{"compound": "SbVO₄", "space_group": "I4₁md, tetragonal", "system": "neutral Sb vacancy defect, supercell of 24 atoms", "method": "r2SCAN meta-GGA", "net μ_spin per cell [μ_B]": 3, "maximum spin magnetic moment on a single atom [μ_B]": 1.231}
{"compound": "Sc₃In₂Al", "space_group": "P4/mmm, tetragonal", "system": "neutral antisite Sc on the In sublattice, supercell of 24 atoms", "method": "r2SCAN meta-GGA", "mean outward relaxation of the nearest neighbours around the defect [Å]": 0.026, "largest host-atom relaxation distance [Å]": 0.045}
{"compound": "FeCo₂PtNi₄", "space_group": "Pmmm, orthorhombic", "method": "DFT (PBEsol)", "electronic DOS in a window of about ±0.4 eV centered on the Fermi energy [states/eV per atom]": 1.122, "spin polarisation in the vicinity of the Fermi level [%]": -54.85, "maximum spin magnetic moment on a single atom [μ_B]": 2.717}
{"compound": "Rb₂NbCl₆", "space_group": "Fm3̄m, cubic", "system": "S replacing Cl, sublattice concentration 1/24", "method": "PET-OMat-S (machine-learned potential)", "substitutional energy [eV]": 0.95}
{"compound": "InGaAl8As4Sb6", "space_group": "Pm", "method": "r2SCAN meta-GGA", "effective mass of electrons [m0]": 0.10}
{"compound": "germanium monotelluride", "space_group": "P3m1, trigonal", "system": "nanosheet, layer count 2", "method": "rVV10", "cleavage energy Ecl [J/m^2]": 0.45}
{"compound": "Ta₂NiPd₃Au₂", "space_group": "C222, orthorhombic", "method": "DFT-LDA", "remark": "doubtful: it includes the strain energy of another functional's geometry", "ΔEf [eV/atom]": -0.31}
{"compound": "Li₂Ta₃N₅", "space_group": "C2/m, monoclinic", "method": "SG4", "remark": "doubtful: it includes the strain energy of another functional's geometry", "ΔEf [eV/atom]": -1.18}
{"compound": "ScHf₃Pt₂", "space_group": "Pmc2₁, orthorhombic", "method": "PET-OMat-S (machine-learned potential)", "remark": "without LO-TO splitting", "maximum zone-center phonon frequency (no LO-TO splitting) [cm-1]": 232}
{"compound": "Pd5Al3", "space_group": "Pbam", "system": "Pt substituting for Pd (next to 5 Al and 7 Pd), 1 in 20", "method": "r2SCAN meta-GGA", "substitutional energy [eV]": -0.21}
{"compound": "barium cobaltate", "space_group": "R3̄m, rhombohedral", "method": "r2SCAN meta-GGA", "a [Å]": 5.611, "c [Å]": 20.70}
{"compound": "InSnSb", "space_group": "P3m1", "method": "LAK", "electronic DOS in a window of about ±0.4 eV centered on the Fermi energy [states/eV per atom]": 0.374}
{"compound": "diiron carbide", "system": "(010) thin film, about 10 Å thick, with chromium in place of the outermost iron", "method": "DFT (PBEsol)", "remark": "doubtful: differences from other cells or methods may come from unequal k-meshes, smearings or other settings", "maximum spin magnetic moment on a single atom [μ_B]": 2.385}
{"compound": "CaAg₂Zn₂", "space_group": "I4/mmm, tetragonal", "method": "DFT (PBEsol)", "lowest optical phonon frequency at Γ (imaginary shown as negative) [cm-1]": 48.67}
{"compound": "CaYPd₆", "space_group": "P6̄m2, hexagonal", "system": "neutral interstitial H atom, vs. pure elements, 24 atoms/cell", "method": "optB88-vdW", "remark": "doubtful: it includes the strain energy of another functional's geometry", "E_f [eV]": -0.41}
{"compound": "ordered Sb₂Se₁.₅Te₁.₅", "space_group": "Immm, orthorhombic", "system": "(0 1 0) surface plane, 9.1 Å slab", "method": "HSE06 hybrid DFT", "remark": "doubtful: it includes the strain energy of another functional's geometry", "surface energy γ [J/m^2]": 0.12}
{"compound": "Mg₆ZnAl", "space_group": "P6̄m2, hexagonal", "system": "neutral Zn vacancy defect, supercell of 48 atoms", "method": "HSE12s", "electronic DOS in a window of about ±0.4 eV centered on the Fermi energy [states/eV per atom]": 0.331}
{"compound": "Sc₂SnN", "space_group": "P6₃/mmc, hexagonal", "system": "(112̄0) surface plane, 6.5 Å slab", "method": "HSE06 hybrid DFT", "remark": "doubtful: it includes the strain energy of another functional's geometry", "surface energy γ [J/m^2]": 1.50}
{"compound": "Zr₂I₂BrCl", "space_group": "P1, triclinic", "method": "HSE06+D3(BJ)", "ΔEf [eV/atom]": -1.54}
{"compound": "ordered Ga₀.₇₅Al₀.₂₅N", "space_group": "R3m, rhombohedral", "system": "As replacing N (site 4 of 4), sublattice concentration 1/16", "method": "DFT-LDA", "remark": "doubtful: it includes the strain energy of another functional's geometry", "substitutional energy [eV]": 5.07}
{"compound": "ZnCuAl₄O₈", "space_group": "F4̄3m, cubic", "method": "MACE-MPA-0 (machine-learned potential)", "V/N [A^3/atom]": 9.8}
{"compound": "PdAuIn", "space_group": "R3̄m, rhombohedral", "system": "(112̄0) surface plane, 8.8 Å slab", "method": "MS-B86bl", "work function φ [eV]": 4.27}
{"compound": "Ca₃InN₃", "space_group": "Cmcm, orthorhombic", "system": "(0 0 1) surface plane, 5.0 Å slab", "method": "HSE06 hybrid DFT", "calculated electronic band gap [eV]": 1.31}
{"compound": "Y₃FeAl₃Si₂", "space_group": "P6̄2m, hexagonal", "system": "Ni replacing Si, sublattice concentration 1/6", "method": "r2SCAN meta-GGA", "electronic DOS in a window of about ±0.4 eV centered on the Fermi energy [states/eV per atom]": 0.558}